First-principles data

Q: What does r²SCAN ΔSCF on r²SCAN+rVV10 geometries give for a C atom (in CHF2; bonded to H and 2 F, and to C of the surface) of reacted CF2 (turned into CHF2 (with H from the slab, on C)) on α-cristobalite SiO2(101) with 4.9 Si-CH3 per nm² (coverage 0.61 per nm²) (remark: not checked against measurements; other products may be lower)?
A: The core-level C 1s binding-energy shift (relative to C bonded to 2 F in gaseous CF2) is -3.61 eV, the initial-state part of the C 1s shift (relative to C bonded to 2 F in gaseous CF2) is -1.44 eV and the final-state (screening) part of the C 1s shift (relative to C bonded to 2 F in gaseous CF2) is -2.17 eV.